Compound	Case	Theory	Remark	P 2p core-level shift relative to the perfect crystal [eV]	Initial-state P 2p binding-energy shift with respect to the pristine crystal [eV]	Screening contribution to the P 2p binding-energy shift with respect to the pristine crystal [eV]
ZB indium phosphide	substitutional C impurity at the P site complexed with H at an interstitial site, charge 0, atom: P with 4 In at 2.50 to 2.59 Å, 3.6 Å from the defect	r2SCAN ΔSCF	such values missed their lab check, which had only other elements; one k-point can split like atoms by about 0.3 eV	0.20	0.21	-0.01